formula, space group, system, method, remark, result
cubic SiC, F-43m, "B_Si at the C core of the 30° Shockley partial dislocation, Burgers vector 1/6⟨112⟩, line along ⟨110⟩, glide plane (111), core structure: glide set, with its core atoms paired along the line, one defect per 12.3 Å of line", HSE06 on r2SCAN geometries, not checked against measurements, "lowest-formation-energy charge state in the dislocation core, E_F at midgap -1 e; lowest-formation-energy charge state in the bulk crystal, E_F at midgap -1 e; charge transition level ε(+1/0) at the dislocation core, relative to the bulk VBM 0.75 eV; charge transition level ε(0/-1) at the dislocation core, relative to the bulk VBM 0.86 eV; charge transition level ε(0/-1) in the bulk, relative to the VBM 0.39 eV"
hexagonal gallium nitride (GaN), P63mc, "scandium on the gallium sublattice at a threading mixed dislocation with b = 1/3⟨11-23⟩, 1/3⟨11-23⟩ dislocation on (1-100), line parallel to [0001], energetically preferred core among those found, defect–defect distance along the line 10.4 Å", HSE06 on r2SCAN geometries, not checked against measurements, "lowest-formation-energy charge state in the dislocation core, E_F at midgap 0.00 e; lowest-formation-energy charge state in the bulk crystal, E_F at midgap 0.00 e"
Ti atom inserted into amorphous La2O3, -, E_F = (E_VBM + E_CBM)/2, r2SCAN+rVV10 on r2SCAN geometries, not checked against measurements; a learned potential made the glass, ground-state charge state 4 e
Cs atom inserted into amorphous Si2N2O, -, E_F = (E_VBM + E_CBM)/2, r2SCAN+rVV10 on r2SCAN geometries, not checked against measurements; a learned potential made the glass; the guest binds to a flaw of the glass in some cells, ground-state charge state 1 e
Rh atom inserted into amorphous Hf2Si2O5N2, -, E_F = (E_VBM + E_CBM)/2, DD-PBE0 on r2SCAN geometries, not checked against measurements; a learned potential made the glass, ground-state charge state 1 e
an extra Ni atom in amorphous Ta2O5, -, Fermi level at mid-gap, r2SCAN, not checked against measurements; a learned potential made the glass, ground-state charge state 2 e
an extra Zn atom in amorphous Ga2O3, -, Fermi level at mid-gap, DD-PBE0 on r2SCAN geometries, not checked against measurements; a learned potential made the glass, ground-state charge state 2 e
single Sr impurity in hydrogenated a-SiC with 42% H, -, E_F = (E_VBM + E_CBM)/2, PBEsol on r2SCAN geometries, not checked against measurements; the glass is a bond-switching model; no lower charge was tried, ground-state charge state 0.00 e
GaP, F-43m, "S on P's site at the P core of the 30° Shockley partial, Burgers vector 1/6⟨112⟩, line along ⟨110⟩, glide plane (111), core structure: glide set, with its core atoms paired along the line, one defect per 15.4 Å of line", HSE06 on r2SCAN geometries, not checked against measurements, "lowest-formation-energy charge state in the dislocation core, E_F at midgap -1 e; lowest-formation-energy charge state in the bulk crystal, E_F at midgap 1 e"
interstitial Ca in amorphous SiOCN containing 11% H, -, E_F = (E_VBM + E_CBM)/2, PBEsol on r2SCAN geometries, not checked against measurements; the glass is a bond-switching model; no lower charge was tried, ground-state charge state 0.00 e
cubic aluminum arsenide (AlAs), F-43m, "B_Al at the As core of the 90° Shockley partial dislocation, Burgers vector 1/6⟨112⟩, line along ⟨110⟩, glide plane (111), core structure: glide set, with the double-period reconstruction, one defect per 16.1 Å of line", HSE06 on r2SCAN geometries, not checked against measurements, "lowest-formation-energy charge state in the dislocation core, E_F at midgap 0.00 e; lowest-formation-energy charge state in the bulk crystal, E_F at midgap 0.00 e; charge transition level ε(0/-3) at the dislocation core, relative to the bulk VBM 1.30 eV"
Li atom inserted into amorphous GeSe, -, E_F = (E_VBM + E_CBM)/2, PBEsol on r2SCAN geometries, not checked against measurements; a learned potential made the glass, ground-state charge state 1 e
Au atom inserted into amorphous Si3N4, -, E_F = (E_VBM + E_CBM)/2, r2SCAN+rVV10 on r2SCAN geometries, not checked against measurements; a learned potential made the glass; no lower charge was tried; the guest binds to a flaw of the glass in some cells, ground-state charge state -1 e
an extra Na atom in amorphous Sc2O3, -, Fermi level at mid-gap, HSE06 on r2SCAN geometries, not checked against measurements; a learned potential made the glass, ground-state charge state 1 e
Ni atom inserted into amorphous AlN, -, E_F = (E_VBM + E_CBM)/2, PBEsol on r2SCAN geometries, not checked against measurements; a learned potential made the glass, ground-state charge state 0.00 e
Ti atom inserted into amorphous In2O3, -, E_F = (E_VBM + E_CBM)/2, HSE06 on r2SCAN geometries, "not checked against measurements; a learned potential made the glass; the cell was lower at charge +3, which isn't counted", ground-state charge state 4 e
K atom inserted into amorphous Ta3N5, -, E_F = (E_VBM + E_CBM)/2, r2SCAN+rVV10 on r2SCAN geometries, not checked against measurements; a learned potential made the glass, ground-state charge state 1 e
"borosilicate glass with four B for every 15 Si, containing one interstitial Mg atom", -, E_F = (E_VBM + E_CBM)/2, HSE06 on r2SCAN geometries, not checked against measurements; the glass is a bond-switching model, ground-state charge state 2 e
cubic zinc sulfide (ZnS), F-43m, "substitutional P on the S site at a perfect screw dislocation, Burgers vector 1/2⟨110⟩, line along ⟨110⟩, core structure: shuffle set, in the middle of a six-membered ring, one defect per 15.2 Å of line", HSE06 on r2SCAN geometries, not checked against measurements, "lowest-formation-energy charge state in the dislocation core, E_F at midgap -1 e; lowest-formation-energy charge state in the bulk crystal, E_F at midgap -1 e; charge transition level ε(+1/-1) at the dislocation core, relative to the bulk VBM 1.37 eV; charge transition level ε(+1/0) in the bulk, relative to the VBM 0.04 eV; charge transition level ε(0/-1) in the bulk, relative to the VBM 0.80 eV"
GaAs, F-43m, "Bi on As's site at the Ga core of the 30° Shockley partial, Burgers vector 1/6⟨112⟩, line along ⟨110⟩, glide plane (111), core structure: glide set, with its core atoms paired along the line, one defect per 16.0 Å of line", HSE06 on r2SCAN geometries, not checked against measurements, "lowest-formation-energy charge state in the dislocation core, E_F at midgap 0.00 e; lowest-formation-energy charge state in the bulk crystal, E_F at midgap 0.00 e"
cubic indium phosphide (InP), F-43m, "V_P at the In core of the perfect 60° dislocation, Burgers vector 1/2⟨110⟩, line along ⟨110⟩, glide plane (111), core structure: glide set, with a 5/7 ring and a single period, one defect per 16.7 Å of line", HSE06 on r2SCAN geometries, not checked against measurements, "lowest-formation-energy charge state in the dislocation core, E_F at midgap 1 e; lowest-formation-energy charge state in the bulk crystal, E_F at midgap 1 e; charge transition level ε(+3/+1) in the bulk, relative to the VBM 0.28 eV; charge transition level ε(+1/-1) in the bulk, relative to the VBM 1.07 eV"
cubic C, Fd-3m, "C on an interstitial site at the Frank sessile partial dislocation of interstitial type, Burgers vector 1/3⟨111⟩, line along ⟨110⟩, fault plane (111), core structure: 5/7 ring, with every atom fourfold, one defect per 10.1 Å of line", HSE06 on r2SCAN geometries, not checked against measurements, "lowest-formation-energy charge state in the dislocation core, E_F at midgap 0.00 e; lowest-formation-energy charge state in the bulk crystal, E_F at midgap 0.00 e; charge transition level ε(+2/+1) at the dislocation core, relative to the bulk VBM 0.31 eV; charge transition level ε(+1/0) at the dislocation core, relative to the bulk VBM 1.26 eV; charge transition level ε(0/-1) at the dislocation core, relative to the bulk VBM 3.54 eV; charge transition level ε(-1/-2) at the dislocation core, relative to the bulk VBM 4.02 eV"
Ga atom inserted into amorphous La2O3, -, E_F = (E_VBM + E_CBM)/2, r2SCAN+rVV10 on r2SCAN geometries, not checked against measurements; a learned potential made the glass, ground-state charge state 3 e
cubic Si, Fd-3m, "interstitial W at the perfect 60° dislocation, Burgers vector 1/2⟨110⟩, line along ⟨110⟩, glide plane (111), core structure: glide set, with a 5/7 ring and its core atoms paired along the line, one defect per 15.4 Å of line", HSE06 on r2SCAN geometries, not checked against measurements, "lowest-formation-energy charge state in the dislocation core, E_F at midgap 0.00 e; lowest-formation-energy charge state in the bulk crystal, E_F at midgap 0.00 e; charge transition level ε(+1/0) at the dislocation core, relative to the bulk VBM 0.34 eV; charge transition level ε(+1/0) in the bulk, relative to the VBM 0.37 eV"